First-principles data

Sn3Si7 [Imm2, no. 44] was studied in PET-MAD-S 1.6 (machine-learned potential), where its elastic Debye temperature θD equals 362.0 K. Within DFT (r2SCAN), MoNi5 [Cmmm, no. 65] is found to have an elastic Debye temperature θD of 484.8 K. Within DFT (PBEsol), RbTlBa2Cl6 [R3, no. 146] is found to have an elastic Debye temperature θD of 120.7 K. Within DFT (r2SCAN), HfGe2TiO8 [Cmmm, no. 65] is found to have an elastic Debye temperature θD of 671.6 K. W2IrRh [P4/mmm] was studied in HSEsol, where its elastic Debye temperature θD equals 453.1 K. Within DFT (PBEsol), post-perovskite CaPtO3 is found to have an elastic Debye temperature θD of 446.1 K. Cd5Hg2S6Se [Imm2] was studied in DFT (PBEsol), where its elastic Debye temperature θD equals 194.2 K. Within DFT (PBEsol), Rb2CN2 [C2/m] is found to have an elastic Debye temperature θD of 212.9 K. Within DFT (PBEsol), LiHg2GaTe4 [I-42m, no. 121] is found to have an elastic Debye temperature θD of 150.7 K. Within DFT (PBEsol), BaN6 [Fddd] is found to have an elastic Debye temperature θD of 254.4 K. Within DFT (PBEsol), In5AlN3As3 [P3m1] is found to have an elastic Debye temperature θD of 282.7 K. Within DFT (PBEsol), CsKAuP [P21/m, no. 11] is found to have an elastic Debye temperature θD of 135.8 K. Bi2InTeSe3Cl [Cm] was studied in DFT (r2SCAN), where its elastic Debye temperature θD equals 162.8 K. Mg3Zn5S7Se [P3m1] was studied in DFT (PBEsol), where its elastic Debye temperature θD equals 326.2 K. Al2SiSe [I-42d, no. 122] was studied in DFT (LDA), where its elastic Debye temperature θD equals 390.5 K. Within DFT (PBEsol), RbKLiAs [P21/m, no. 11] is found to have an elastic Debye temperature θD of 185.8 K. Within PET-OMAD-S+D3(BJ) (machine-learned potential), CaMgAgAlS4 [I-4, no. 82] is found to have an elastic Debye temperature θD of 217.4 K. Within DFT (PBEsol), Ba2SrSeO6 [Fm-3m, no. 225] is found to have an elastic Debye temperature θD of 413.5 K. Within DFT (PBEsol), SrCa3S4 [P4/mmm, no. 123] is found to have an elastic Debye temperature θD of 419.5 K. Sc2InF7 [Cmmm, no. 65] was studied in DFT (PBEsol), where its elastic Debye temperature θD equals 412.0 K. GeSi4C4Sn [I-4, no. 82] was studied in DFT (PBEsol), where its elastic Debye temperature θD equals 729.4 K. Within GAM, YCoH6 [R-3m, no. 166] is found to have an elastic Debye temperature θD of 533.7 K. Within rVV10, SrLa2O4 [C2/m] is found to have an elastic Debye temperature θD of 184.9 K. Within hybrid DFT (HSE06), Ta3Ti2W [Cmmm, no. 65] is found to have an elastic Debye temperature θD of 298.5 K.